Simulation summary

Compound, Case, Theory, Remark, Result
amorphous HfO2 with 6.7 OH per nm², "reaction O-[C3H9Si]* + LaCp3 → O-La(C5H5)2* + [C3H9Si]C5H5 (LaCp3 = tris(cyclopentadienyl)lanthanum) at a full inhibitor layer of (dimethylamino)trimethylsilane (bound by SiMe3(NMe2) + H* → SiC3H9* + C2H7N; 2.5 per nm²), less one molecule per cell,, 1.19 nm² cell", HSE06-D3(BJ)//r2SCAN+rVV10, not checked against measurements; one patch of a glass that a learned potential made, "energy change of reaction from isolated reactants to adsorbed products -0.54 eV; ΔE, separated reactants → separated products 0.01 eV"
"methylated a-SiO₂ slab modeling SiOCH, bearing 2.8 Si-CH₃ groups and 1.4 OH groups per nm²", "reaction O-H* + Cu(hfac)2 → O-Cu(hfac)* + Hhfac (Cu(hfac)2 = bis(hexafluoroacetylacetonato)copper), 2.90 nm² periodic slab model", rev-vdW-DF2//r2SCAN+rVV10, not checked against measurements; one patch of a glass that a learned potential made; the slab may have a lower form, "ΔE, separated reactants → separated products 0.38 eV"